First-principles data

With r²SCAN+rVV10, we obtain for atomic Br adsorbed on fluorinated monoclinic HfO2(-111), with 18.3 F per nm² (coverage of 0.76 nm⁻²) (remark: the surface is metastable, as it has a lower form; a bond of the surface opens) a shortest bond from adsorbate Br to surface Hf of 3.09 Å.
With rev-vdW-DF2, we obtain for SiBrCl3 adsorbed on Si-terminated HfSi(210) (axes b < c < a) a shortest Br–Hf bond length between adsorbate and surface of 2.88 Å, a longest chlorine-silicon bond length in the adsorbate of 2.04 Å and an intra-adsorbate Si–Br bond length of 2.27 Å.